DFT results

splitting of surface-bound MoF6 into adsorbed MoF5 and one fluorine adatom on the silicon-terminated (110) face of Mo3Si precovered with 17.7 molybdenum atoms per square nanometer, cell cross-section 1.35 nm^2
functional: optB88-vdW//rev-vdW-DF2
remark: the same calculation in rev-vdW-DF2 missed its lab check on clean surfaces' barriers; no saddle, as the path falls straight to the products
E_max(proposed path) − E(gas-phase reactant): -5.67 eV

reaction Ru(Me-amd)2(CO)2* → Ru(Me-amd)2(CO)* + CO* on Ru(10-15) precovered with 5.9 Si per nm², 1.69 nm² cell, Me-amd: N,N'-dimethylacetamidinate
functional: RPBE//rev-vdW-DF2
remark: no saddle, as the path falls straight to the products; the top lies below the separated reactants or products
E_max(proposed path) − E(gas-phase reactant): -0.02 eV

Al(CH3)2Cl* → Al(CH3)2* + Cl* on Al/Co-terminated CoAl(110) with 6.6 Cl per nm² already adsorbed, cell cross-section 0.91 nm^2
functional: r2SCAN+rVV10//rev-vdW-DF2
remark: the same calculation in rev-vdW-DF2 missed its lab check on clean surfaces' barriers; the energy of spin polarization is rev-vdW-DF2's; the program warned about an electronic state; the layer rearranges into a higher form than its reference, and a lower one may exist; any barrier to entering the layer is left out; no saddle, and the path may rise further; the slab's lower magnetic state isn't used
E_max(proposed path) − E(gas-phase reactant): 0.09 eV

Co(CO)3(NO)* ⟶ Co(CO)2(NO)* + CO* on Co/Si-terminated CoSi(100) with a prior CO areal density of 3.4 per nm², cell cross-section 1.17 nm^2
functional: optB88-vdW//rev-vdW-DF2
remark: the same calculation in rev-vdW-DF2 missed its lab check on clean surfaces' barriers; no saddle, as the path falls straight to the products; further bonds break past the saddle
E_max(proposed path) − E(gas-phase reactant): -2.00 eV

H transfer to the surface, BH2OC(CH3)(CHC(CH3)(O))* → BHOC(CH3)(CHC(CH3)(O))* + H*, on Ir(211)
functional: RPBE//rev-vdW-DF2
remark: the path may not begin at the reactant's pose; no saddle, as the path falls straight to the products
E_max(proposed path) − E(gas-phase reactant): -0.95 eV

the reaction H2* → 2 H* on Rh(111) precovered with 2.5 (MeCp) per nm², 1.57 nm² cell
functional: r2SCAN+rVV10//rev-vdW-DF2
remark: the same calculation in rev-vdW-DF2 missed its lab check on clean surfaces' barriers; any barrier to entering the layer is left out; no saddle, as the path falls straight to the products; the slab's lower magnetic state isn't used; the top lies below the separated reactants or products
E_max(proposed path) − E(gas-phase reactant): -0.21 eV

Si2H6* → SiH3SiH2* + H* over Si-terminated CoSi2(111) in the presence of 1.8 PF3 per nm², cell cross-section 1.12 nm^2
functional: rev-vdW-DF2
remark: this method missed its lab check on clean surfaces' barriers; the barrier may be far too high, as the top wasn't joined to the reactant; any barrier to entering the layer is left out; no saddle, as the path falls straight to the products
E_max(proposed path) − E(gas-phase reactant): -0.06 eV

reaction Al(CH3)3* → Al(CH3)2* + CH3* on Al-terminated Al3Ti(110) precovered with 3.6 N(CH3)2 per nm², cell cross-section 1.4 nm^2
functional: rev-vdW-DF2
remark: this method missed its lab check on clean surfaces' barriers; the layer rearranges into a higher form than its reference, and a lower one may exist; the barrier may be far too high, as the top wasn't joined to the reactant; no saddle, as the path falls straight to the products; further bonds break past the saddle
E_max(proposed path) − E(gas-phase reactant): 0.49 eV

elementary step MoF5* → MoF4* + F* on the Si termination of tetragonal MoSi2(112) at 19.4 nm⁻² Mo precoverage, cell cross-section 1.24 nm^2
functional: optB88-vdW//rev-vdW-DF2
remark: the same calculation in rev-vdW-DF2 missed its lab check on clean surfaces' barriers; the surface itself rearranges; the barrier may be far too high, as the top wasn't joined to the reactant; no saddle, as the path falls straight to the products; further bonds break past the saddle
E_max(proposed path) − E(gas-phase reactant): -5.65 eV

reaction Ti(CH3)2Cp2* → Ti(cyclo[CCHCHCHCH])(CH3)2(Cp)* + H* on Si-terminated C54-TiSi2(111) precovered with 3.9 N(CH3)2 per nm², cell cross-section 1.82 nm^2
functional: RPBE//rev-vdW-DF2
remark: the surface itself rearranges; the layer rearranges into a higher form than its reference, and a lower one may exist; the search may have missed a lower arrangement of the layer; the barrier may be far too high, as the top wasn't joined to the reactant; no saddle, as the path falls straight to the products
E_max(proposed path) − E(gas-phase reactant): 4.16 eV

Al(C2H5)2I* splitting into Al(C2H5)I* and C2H5* on the (110) facet of D0₂₃-ZrAl3, Al-terminated
functional: optB88-vdW//rev-vdW-DF2
remark: the same calculation in rev-vdW-DF2 missed its lab check; no saddle, as the path falls straight to the products; a reactant or product has no intact minimum; further bonds break past the saddle
E_max(proposed path) − E(gas-phase reactant): -1.78 eV

Si3H8(ads) → SiH3SiH2(ads) + SiH3(ads) on Si-terminated WSi2(112) (tetragonal phase) precovered with 9.6×10¹⁴ CO per cm², cell cross-section 1.24 nm^2
functional: RPBE//rev-vdW-DF2
remark: the layer has a lower arrangement that the search missed; the surface itself rearranges; counts from the reactant's rearranged layer; the search may have missed a lower arrangement of the layer; may include a further rebuilding of the surface; the layer is metastable; a lower path may have been missed; no saddle, and the path may rise further
E_max(proposed path) − E(gas-phase reactant): 3.31 eV